Sr-site-substituted SrTiO<sub>3</sub> in the perovskite structure (3 Ba per 4 f.u.), lowest arrangement found, (110) film at -2% biaxial strain, space group Pmm2
functional: r²SCAN+rVV10
remark: not checked against measurements; for one orientation of the dopants
VBM O fraction: 0.99
CBM Ti fraction: 0.93
CBM O fraction: 0.05